Calculations on Ba2Fe3PdGe4 (barium iron palladium germanide) (P42/mcm) with r2SCAN yield a volume of 22 Å³ per atom.
Calculations on Ag2AlBO4 (P21/c) with r2SCAN yield a net magnetization of 0.0 μ_B/atom.
With r²SCAN+rVV10, we obtain for PtSi2As4 (P-1) (no spin) a computed direct gap Eg^dir of 1.05 eV.
With r2SCAN, we obtain for CsBC2O6 (101) (I-42d) a surface formation energy of 0.4 J/m^2.
Calculations on the Fe-Pd-Ga-Al compound FePd3GaAl3 (R3m) with r2SCAN yield a mass per unit volume of 7.88 g/cm³, a signed distance to the hull of all other phases (positive above) of 84 meV atom⁻¹, an atomisation energy per atom of 4.46 eV/atom and a Fermi-level density of states of 0.38 per eV per atom.
With the RPA on formation and cohesion (on r²SCAN's orbitals), we obtain for RaAgSb (radium silver antimonide) (P63/mmc) an E_f (RPA) of -0.83 eV/atom and an atomisation energy per atom within the random phase approximation (RPA) of 3.11 eV/atom.
Calculations on ordered Rb0.75K0.25BF4 (P21/m) with r2SCAN yield a volume of 15 Å³ per atom.
Calculations on NiScAlS4 (nickel scandium aluminum sulfide) (P2/c) with r²SCAN+rVV10 yield a largest site-resolved magnetic moment of 1.35 μB, a magnetization of 0.00 T and an energetic preference for ferromagnetism over the lowest-lying alternative ordering of -24 meV per magnetic atom.
With r2SCAN, we obtain for the Mo-Pd-Ag compound MoPdAg2 (P2/m) a volume of 16 Å³ per atom.
Calculations on Mn5FeGe3 (P63/mcm) with r2SCAN yield a formation enthalpy of -0.1 eV/atom.
With r²SCAN+U, we obtain for diindium monoxide (P-3m1) a formation enthalpy of -0.8 eV/atom.
With r²SCAN+rVV10, we obtain for the Ga-Bi compound Ga3Bi5 (P21/m) a mass per unit volume of 8.96 g/cm³, a signed distance to the hull of all other phases (positive above) of 23 meV atom⁻¹, an atomisation energy per atom of 2.71 eV/atom and a Fermi-level density of states of 0.24 per eV per atom.
With r²SCAN+U, we obtain for MnFeIn2O6 (manganese iron indium oxide) (R3m) (remark: the magnetic order is undecided) a largest site-resolved magnetic moment of 3.90 μB, a magnetization of 0.03 T and an energetic preference for ferromagnetism over the lowest-lying alternative ordering of -92 meV per magnetic atom.
With PBEsol+DMFT at 600 K with a fixed double counting, paramagnetic, we obtain for dinickel nitride (P4/mmm) (double counting: fixed, bands: pbesol, kelvin: 600) a paramagnetic DMFT band gap of 0.0 eV, a DMFT mass enhancement of 1.46, a γ_DMFT per f.u. of 8.0 mJ/(mol K²), a DMFT long-time local moment along one axis in the paramagnetic state, maximum over sites of 0.16 μB and a maximum DMFT instantaneous local moment √⟨m_z²⟩ of 1.10 μB.
With r²SCAN+U, we obtain for LiMnFeO3 (lithium manganese iron oxide) (Cm) a rigidity modulus of 35 GPa and an elastic modulus (E) of 94 GPa.
With PET-MAD, harmonic, on a structure that the potential relaxed and DFT didn't, we obtain for Y2Si5 (yttrium silicide) (Pmmn) a wavenumber of the lowest-lying q = 0 optical phonon computed with an ML potential (negative for an unstable mode) of -138 cm⁻¹, a highest zone-centre mode wavenumber from an ML force field neglecting LO/TO splitting of 468 cm⁻¹, a minimum phonon frequency over cell-doubling q-points with a machine-learned interatomic potential (negative values denote imaginary frequencies) of -138 cm⁻¹, an imaginary soft-mode frequency from an ML potential (most negative value, 0 if none) of -138 cm⁻¹ and an upper limit of the phonon spectrum predicted by an ML potential of 468 cm⁻¹.
With r2SCAN, we obtain for the (121) face of Mn3B4 (manganese boride) (Immm) a work function Φ of 4.8 eV.
With r²SCAN+rVV10, we obtain for LiBiS2 (lithium bismuth sulfide) (P-3m1) a net magnetization of 0.0 μ_B/atom.
With r2SCAN, we obtain for aluminum orthophosphate (I-42m) a formation enthalpy of -2.5 eV/atom. Experimentally, AlPO4 (phase not stated) has a formation enthalpy of -1733.8 kJ/mol (single crystal, 298 K).
Calculations on U2Ir3Ga (Pbcm) with r2SCAN yield a formation enthalpy of -0.7 eV/atom.
With r²SCAN+rVV10, we obtain for AlTaWO7 (aluminum tantalum tungsten oxide) (P21/c) a mass per unit volume of 7.88 g/cm³, a signed distance to the hull of all other phases (positive above) of 28 meV atom⁻¹ and an atomisation energy per atom of 6.91 eV/atom.
Calculations on KSrLaTi2ReO9 (P3c1) with r²SCAN+U yield a largest site-resolved magnetic moment of 1.20 μB, a magnetization of 0.00 T and an energetic preference for ferromagnetism over the lowest-lying alternative ordering of -102 meV per magnetic atom.
Calculations on TiRu3O6 (titanium ruthenium oxide) (P-1) with r²SCAN+U yield a mass per unit volume of 6.84 g/cm³, a signed distance to the hull of all other phases (positive above) of 84 meV atom⁻¹ and a Fermi-level density of states of 0.36 per eV per atom.
With PBEsol+DMFT at 600 K, we obtain for CaTi2O4 (Cmcm) (double counting: following, bands: pbesol, kelvin: 600) a DMFT fractional weight of one magnetic ion species in the states at the poorer gap edge of 0.00 %.
Calculations on LiBe3BO5 (P21) with derived from r²SCAN and from diffusion Monte Carlo on cohesion (with LDA's fixed nodes) yield a cohesive energy density (CED) from diffusion quantum Monte Carlo of 0.864 eV/Å³.
Calculations on the (011) surface of Na2Se2O7 (Pnma) with r2SCAN yield an ionisation energy of 7.8 eV.
Calculations on CmSI (R-3m) with r²SCAN+rVV10 yield a volume of 33 Å³ per atom.
Calculations on ordered Ga0.2Al0.8N (P3m1) with r2SCAN yield a net magnetization of 0.0 μ_B/atom.
With r2SCAN, we obtain for Sr2LaScO5 (strontium lanthanum scandium oxide) (C2) a formation enthalpy of -3.4 eV/atom.
Calculations on the (114) surface of Co5AlSi2 (Immm) with PBEsol yield a work function Φ of 5.0 eV.
With r2SCAN, we obtain for TaMn3C (tantalum manganese carbide) (Pm-3m) a rigidity modulus of 123 GPa and an elastic modulus (E) of 308 GPa.
Calculations on SrCuOF (P2/c) with a learned potential, on a structure that the potential relaxed and DFT didn't yield a mean atomic volume of the structure optimised with a machine-learned potential and not with DFT of 17.10 Å³ per atom, a formation energy from a machine-learning potential on its own relaxed structure without DFT relaxation of -2.528 eV/atom and an energy relative to competing phases from a machine-learning potential, on a geometry optimized with the potential but not with DFT of 71 meV atom⁻¹.